Computed values

α-Al2O3 (space group R-3c), nitrogen–carbon defect pair (N_O–C_Al), charge -1, spin 1/2, about C1 symmetry, nucleus: Al with 6 O at 1.75 to 2.13 Å, 3.12 Å from the atom with the most spin
functional: HSE06
remark: this charge is never the stable one; the isotropic part lacks core polarization
principal ²⁷Al hyperfine value (smallest in size): 17.0 MHz
principal ²⁷Al hyperfine value (middle in size): 17.3 MHz
principal ²⁷Al hyperfine value (largest in size): 21.5 MHz